First-principles data

According to HSE06 on r2SCAN geometries, an O atom (neighbours Zn at 1.97 Å (which has 3 O), In at 2.16 Å (6 O), In at 2.22 Å (6 O), In at 2.34 Å (4 O); 2.93 Å from the defect) at an O vacancy with one H 4.1 Å away (charge 0; as H on metal; the missing O was bonded to 1 In, 1 Ga and 1 Zn; the metals nearest to the vacant site are In at 2.2 Å, Zn at 2.3 Å, In at 2.5 Å, Zn at 2.5 Å and Zn at 3.2 Å) in amorphous InGaZnO4 (cooled at 3 K/ps) (remark: not checked against measurements; a learned potential made the glass; the structure isn't a minimum in HSE06; it may ionize in a larger cell; this form is never the stable one in HSE06) has a Fermi contact coupling A_iso of ¹⁷O of -88.0 MHz, a principal ¹⁷O HFCC (smallest in magnitude) of -80.0 MHz, a principal value of A(¹⁷O) with the second-largest magnitude of -81.0 MHz and a largest-magnitude principal value of the ¹⁷O hyperfine tensor of -102 MHz.
At the DLPNO-CCSD(T)/CBS//B3LYP-D4 plus ωB97M-V/SMD solvation level, the aqueous cleavage of the Si-Si bond of SiH3-SiH3 (a cluster model of silicon) by HF2⁻ (2 further explicit waters, etchant at 1 mol/L, a second alternative to the lowest path found, associative path) (remark: this method missed its lab check) shows a ΔG‡ at 25 °C (maximum rise in G from the reactants or any prior minimum) of 101.7 kJ mol⁻¹.